Calculated properties

- N-vacancy center plus extra O in the near-interface region of the Si2N2O/Si(001) structure, 0.2 Å into the Si from interface 1: HSE06 hybrid DFT (remark: one site in one model; not checked against measurements) energy released on binding a free O atom, with the defect in charge state 0 both before and after 7.73 eV, oxygen binding energy referenced to the free atom for a Fermi level at the silicon conduction band edge (positive when bound) 7.36 eV